{"compound": "hexagonal Cu2Ni7", "space_group": "P-62m, #189", "method": "DFT (r2SCAN)", "wavenumber of the lowest-lying optical phonon at the Brillouin zone centre (negative if imaginary) [cm^-1]": 47.76}